Calculated properties

amorphous SiO2 with 4.1 OH per nm², reaction O-H* + Ru(C6H6)(chd) → O-Ru(C6H6)(chd·H)* (Ru(C6H6)(chd) = (benzene)(1,3-cyclohexadiene)ruthenium) at a full inhibitor layer of acetic acid (bound by AcOH + OH* → C2H3O2* + H2O; 3.4 per nm²), 1.45 nm² cell | HSE06-D3(BJ)//r2SCAN+rVV10 (remark: not checked against measurements; a spectator ligand has slipped on or left its metal; one patch of a glass that a learned potential made; the slab has a lower form) | saddle-point energy relative to the isolated reactants 2.20 eV | energy barrier with respect to the adsorbed state 2.99 eV | transition-state energy difference between the inhibited and uninhibited surfaces (inhibited − uninhibited, each at its best site) 2.53 eV | reaction energy to the adsorbed products, relative to the separated reactants 0.76 eV